ScZrFeSiGe [Cm] by DFT (LDA) (remark: doubtful: it includes the strain energy of another functional's geometry) -> energy of mixing from ScZrFeGe2 and ScZrFeSi2 in the C2/m structure 0.491 meV/atom